CuAu-ordered Ga2SbAs, +1% biaxial strain in the (001) plane, other dimensions held; DFT-PBE; average nearest-neighbour interatomic distance: 2.582 Å; min. As–1NN distance: 2.554 Å; distance from As to its farthest first-shell neighbor: 2.554 Å
SnO, two-dimensional (2D) nanosheet, +0.5% biaxial strain in its plane; DFT (LDA); average nearest-neighbour interatomic distance: 2.117 Å; distance between the outermost atomic planes: 2.682 Å; min. O–1NN distance: 2.117 Å; distance from O to its farthest first-shell neighbor: 2.159 Å